Calculated properties

r2SCAN gives Ga5N4As (R3m, no. 160) a DOS within ~0.2 eV of EF of 0.149 states/eV per atom.
PBE predicts that Nb2N (P-3m1, no. 164) has a DOS within ~0.2 eV of EF of 0.375 states/eV per atom and an avg. Fermi velocity vF of 6.269 10⁵ m/s.
optB86b-vdW predicts that a sheet of CoCrS2Br2 has a DOS within ~0.2 eV of EF of 0.205 states/eV per atom, a DOS spin polarization near EF of 35.81 % and a largest on-site spin moment of 2.797 μB.
SCAN gives TiPt2NiSi4 (Pm, no. 6) (+2.25% uniaxial strain along [010]) a DOS within ~0.2 eV of EF of 0.505 states/eV per atom.
PBE gives Be3Sn (P-6m2) a DOS within ~0.2 eV of EF of 0.455 states/eV per atom and an avg. Fermi velocity vF of 7.407 10⁵ m/s.
PBE gives Nb5CN4 (P-6m2, no. 187) a DOS within ~0.2 eV of EF of 0.295 states/eV per atom.
r2SCAN predicts that PbCaTa2O6 (I-42m) has a DOS within ~0.2 eV of EF of 0.344 states/eV per atom.
PW91 gives cubic ZrC a DOS within ~0.2 eV of EF of 0.155 states/eV per atom and an avg. Fermi velocity vF of 5.625 10⁵ m/s.
PBE predicts that Ta3NbWMo3 (Cmm2, no. 35) (+1% biaxial strain in the (001) plane) has a DOS within ~0.2 eV of EF of 0.717 states/eV per atom, an elastic strain energy of 2.957 meV atom⁻¹ and a ⟨σ∥⟩ (tension positive) of 3.121 GPa.
PBE predicts that FeCoPdNi (Pmmm, no. 47) has a DOS within ~0.2 eV of EF of 0.679 states/eV per atom, an avg. Fermi velocity vF of 3.445 10⁵ m/s, a DOS spin polarization near EF of -60.29 % and a largest on-site spin moment of 2.838 μB.
PBEsol gives an atomically thin sheet of Nb2Se3S a DOS within ~0.2 eV of EF of 0.806 states/eV per atom and an average in-plane Young's modulus Y2D of 86.36 N/m.
r2SCAN gives Co2GaAl (P4/mmm, no. 123) (+1.6% biaxial strain in the (100) plane) a DOS within ~0.2 eV of EF of 0.500 states/eV per atom and an avg. Fermi velocity vF of 2.473 10⁵ m/s.